When Br4Cl2CsInZn [#5] is calculated with revTPSS (remark: doubtful: it includes the strain energy of another functional's geometry), the enthalpy of mixing ΔH_mix from the P312 end members CsZnInCl6 and CsZnInBr6 is 0.284 meV/atom.